Calculated properties

DFT-PBEsol gives monoclinic In4BAs3Sb2 (Cm, no. 8) a formation energy per atom of 0.01 eV/atom.